{"compound": "hexagonal cadmium selenide", "system": "Hf(Cd) center", "method": "r2SCAN+rVV10 with HSE06 band edges + a hydrogenic model with r2SCAN's band mass", "remark": "spin-orbit coupling matters here, and is left out; less sure for a partly filled d or f shell", "(+2/+1) charge transition level above the VBM [eV]": 1.52, "(+2/+1) charge transition level below the CBM [eV]": 0.07, "(+1/0) charge transition level above the VBM [eV]": 1.57, "donor ionization energy (+1/0) [eV]": 0.02}
{"compound": "metal-ferroelectric-metal stack of (001)-oriented Pca2_1 HfO₂ and Si-terminated CoSi₂(001) at zero bias", "system": "8 cation planes thick, fluorite-type CoSi2 strained to fit the film, abrupt single-domain model, polarization counted from cubic fluorite, planes counted from the interface that the polarization points away from", "method": "r2SCAN+rVV10", "remark": "not checked against measurements; the electrode is strained by up to 5.6%", "N(EF) in cation plane 1 [per eV per cation]": 0.065, "N(EF) in cation plane 2 [per eV per cation]": 0.0057, "N(EF) in cation plane 3 [per eV per cation]": 0.00020, "N(EF) in cation plane 4 [per eV per cation]": 1.2e-05, "N(EF) in cation plane 5 [per eV per cation]": 3e-05, "N(EF) in cation plane 6 [per eV per cation]": 0.00042}
{"compound": "tetragonal ZrO₂ (P42/nmc) whose cation sites are 6.25% Al and 6.25% Ga and whose O sites are 3.12% vacant for charge compensation", "system": "zero pressure, one Zr₂₈Al₂Ga₂O₆₂ SQS", "method": "PBEsol", "remark": "the same calculation in r2SCAN+rVV10 missed its lab check; the tetragonal cell is distorted, and is tetragonal only on average", "εr^S (static, mean)": 30.7, "smallest principal component of the clamped static dielectric tensor": 22.0, "intermediate principal static dielectric constant (strain-clamped)": 32.5, "highest principal static relative permittivity at constant strain": 37.7}
{"compound": "second intermediate (INT2) in Si-N bond cleavage by H₂F₃⁻(aq) in silicon nitride represented by the cluster Si(NHSiH₃)₂F-NHSiH₃", "system": "3 further explicit waters, etchant at 1 mol/L, associative path; at this point: adduct", "method": "ωB97M-V/SMD//B3LYP-D4", "Si–N(leaving group) Wiberg bond index": 0.76, "IAO net charge q(Si) of the central atom [e]": 1.83, "IAO atomic charge on the departing N atom [e]": -1.17}
{"compound": "Si(110), with one H on each top Si atom versus amorphous SiO2 with 4.1 OH per nm²", "system": "initial uptake of SnCl4 with no inhibitor, partial pressure of the precursor: 10 Pa", "method": "transition-state theory on HSE06-D3(BJ)//r2SCAN+rVV10 (no better than guessing on published processes)", "remark": "r2SCAN+rVV10 missed its lab check on sticking probabilities; first steps on ideal surfaces, not a film's selectivity; one patch of a glass that a learned potential made; the limits are for a further step that takes 1 s or no time; the slab has a lower form; this approach missed its lab check on selectivity; uptake on SiO2 may be too low", "lower limit of log10 of the uptake rate on H-terminated Si(110) over that on SiO2 (250 °C)": -12.9, "lower limit of log10 of the uptake rate on H-terminated Si(110) over that on SiO2 (400 °C)": -9.9, "lower limit of log10 of the uptake rate on H-terminated Si(110) over that on SiO2 (550 °C)": -8.0, "upper limit of log10 of the uptake rate on H-terminated Si(110) over that on SiO2 (250 °C)": -8.6, "upper limit of log10 of the uptake rate on H-terminated Si(110) over that on SiO2 (400 °C)": -6.6, "upper limit of log10 of the uptake rate on H-terminated Si(110) over that on SiO2 (550 °C)": -5.3}
{"compound": "o-Hf₀.₅Zr₀.₅O₂(100) on a-SiO₂", "system": "mean line of the regular Hf atoms inside the orthorhombic Hf0.5Zr0.5O2 in a stack", "method": "PBEsol on HSE06 geometries", "remark": "one small model of the interface; the alloy is an ordered stand-in; the frozen core made Hf's shifts 21% too large in test molecules", "1σ site-to-site variation in initial-state ΔBE(Hf 4f) [eV]": 0.10}
{"compound": "the reaction SiICH2CHCH2* → SiCH2CHCH2* + I* on Ni/Si-terminated NiSi(111)", "method": "harmonic transition-state theory on RPBE//rev-vdW-DF2", "remark": "the surface itself rearranges; the saddle has no imaginary mode on a rigid slab", "log10 of the forward rate constant in s⁻¹ at 200 °C": 11.7, "log10 of the forward rate constant in s⁻¹ at 300 °C": 11.9, "log10 of the forward rate constant in s⁻¹ at 400 °C": 11.9}
{"compound": "reaction Mo(N(CH3)2)4(g) + 8 HCOOH(g) → Mo(s) + 16 CO(g) + 20 H2(g) + 2 N2(g)", "method": "ωB97M-V with measured sublimation enthalpies", "remark": "this method missed its lab check", "reaction enthalpy at 298 K [eV]": 12.86}